First-principles data

| Formula | Space group | System | Functional | Remark | Site energy at 1.7 Å from the fault center with 2 Ge neighbors [eV] | Site energy at 3.3 Å from the fault center with 2 Ge neighbors [eV] |
|---|---|---|---|---|---|---|
| Ge (germanium) | Fd$\bar{3}$m, cubic | interstitial H at the (111) extrinsic stacking fault, charge state +1, relative to its most stable bulk site | HSE06 on r2SCAN geometries (VASP) | not checked against measurements | -0.018 | -0.085 |